Computed values

- monoclinic (P21/c) Hf0.5Zr0.5O2 with Ti on 12.5% of the cation sites, clamped to the polar phase's (001) plane at -2% biaxial strain, in its own lowest orientation, one quasi-random Hf14Zr14Ti4O64 cell: r2SCAN+rVV10 mean Bader net atomic charge on titanium 2.35 e, mean Bader net atomic charge on hafnium 2.71 e, mean Bader net atomic charge on zirconium 2.67 e, mean Bader net atomic charge on oxygen -1.32 e